Calculated properties

| compound | system | method | remark | result |
|---|---|---|---|---|
| reaction HMe-amd* → Me-amd* + H* on Ni/Si-terminated NiSi(010) (axes b < a < c) | HMe-amd: N,N'-dimethylacetamidine, Me-amd: N,N'-dimethylacetamidinate | RPBE//rev-vdW-DF2 | - | intrinsic activation energy of the surface step, from the adsorbed reactant 0.80 eV; apparent activation barrier, referenced to the gas-phase reactant 0.05 eV |
| bond-breaking step H2O* → OH* + H* on chlorine-precovered rhodium (211), 5.6 Cl nm⁻² | A = 1.07 nm² | rev-vdW-DF2 | this method missed its lab check on clean surfaces' barriers | intrinsic activation energy of the surface step, from the adsorbed reactant 1.13 eV; Ea,rev (from separately adsorbed products) 0.67 eV; apparent activation barrier, referenced to the gas-phase reactant 0.40 eV; change in apparent activation energy relative to the clean surface, both measured from the gas phase 0.42 eV |